Simulation summary

When zirconium tin sulfide (ZrSn₂S₆) (P-31m) is calculated with evGW0@PBEsol, the theoretical band gap is 1.81 eV.
We ran DFT-HSE06 on the (11-20) facet of TiSi₂C₃ (P3m1) (t_film = 7.8 Å) and found that its theoretical band gap is 1.31 eV.
We ran PBEsol+DMFT on the (001) facet of scandium iron silicide (ScFe₄Si₂) (P4₂/mnm) (t_film = 3.7 Å) and found that its theoretical band gap is 0.00 eV.
We ran DFT-r2SCAN on the (110) facet of intermetallic NbCo₂Cu (Fm-3m) (t_film = 10.2 Å) and found that its theoretical band gap is 0.00 eV.